Calculated properties

Crystal  Space group  System  Theory  Remark  Substitution energy [eV]
Al3B2P5  Cm  S_P (next to 1 Al and 3 B), 1 out of 15  LAK  doubtful: it includes the strain energy of another functional's geometry  0.5
GeSiO4  C2221  N substituting for O (site 2 of 2), 1 in 16  SevenNet-0 (machine-learned potential)  -  5.0
Bi3SbSeTe5  P1  Pb substituting for Sb, 1 in 4  rVV10  -  -0.2
La2Bi  I4/mmm  Ta substituting for La (5-fold site), 1 in 20  RPBE  doubtful: it includes the strain energy of another functional's geometry  4.0
IrPt  Pmmn  Au_Pt, 1 out of 16  PBEsol  -  0.7
rock-salt hafnium nitride  -  Nb_Hf, 1 out of 27  PBEsol  doubtful: it includes the strain energy of another functional's geometry  1.6
Cd3Zn2S4Te  Cm  Mn substituting for Zn (next to 1 S and 3 Te), 1 in 6  LDA  -  1.5
HfPtSi  Pnma  Ta_Hf, 1 out of 8  r2SCAN  -  1.3
In2GaAlAs4  I-4  Sn_Al, 1 out of 4  PBEsol  doubtful  1.3
In2Ga2Se3Te  P3m1  I substituting for Se (site 3 of 3), 1 in 12  optB86b-vdW  doubtful: it includes the strain energy of another functional's geometry  0.7
YScInN3  Imm2  Ti_In, 1 out of 9  PBE  -  -3.3
NbMoAl6  P4/mmm  Ge substituting for Al (next to 8 Al and 4 Mo), 1 in 24  r2SCAN  doubtful: it includes the strain energy of another functional's geometry  1.1
Hf3Sb  P63/mmc  Bi substituting for Sb, 1 in 6  LDA  doubtful: it includes the strain energy of another functional's geometry  0.9
delafossite copper aluminum oxide  R-3m  Ge_Al, +0.8% biaxial strain in the (0001) plane, 1/7 doping  BLYP  doubtful: it includes the strain energy of another functional's geometry  6.3
CoSi2 (cobalt disilicide)  I4/mmm  Zn_Si, +1% biaxial strain in the (001) plane, 1/16 doping  PBEsol  -  1.4
Ge2SbAlTe5  P3m1  Sn_Al, 1 out of 4  rev-vdW-DF2  doubtful: it includes the strain energy of another functional's geometry  0.5
SiGe  R-3m  Sb_Ge, 1 out of 14  MS2  doubtful: it includes the strain energy of another functional's geometry  1.1
Bi2Sb2S3Te3  -  Hf substituting for Sb (site 1 of 2) in a sheet, 1 in 4  PET-OMat-S (machine-learned potential)  -  -2.7
LiAsF6  R-3  Si substituting for As, 1 in 4  LDA  doubtful: it includes the strain energy of another functional's geometry  -2.3
orthorhombic platinum silicide  -  Ni_Pt, 1 out of 16  PBE  -  0.3
rutile zinc fluoride  -  Au_Zn, 1 out of 8  PBE+D4  doubtful: it includes the strain energy of another functional's geometry  5.4
CsHg2  Fd-3m  Rb_Cs, 1 out of 8  PET-OMAD-S (machine-learned potential)  -  0.0
δ-titanium hydride  Fm-3m  Sn_Ti, 1 out of 16  PET-OMat-S (machine-learned potential)  -  3.8
CoCuSi2  Pmc21  Ni_Co, 1 out of 8  r²SCAN+rVV10  doubtful: it includes the strain energy of another functional's geometry  0.1